Computed values

We ran HSE06 on the (10-10) surface of SrSn2Se3 in P-3m1 (14.8 Å film) and found that its calculated smallest direct gap is 1.015 eV.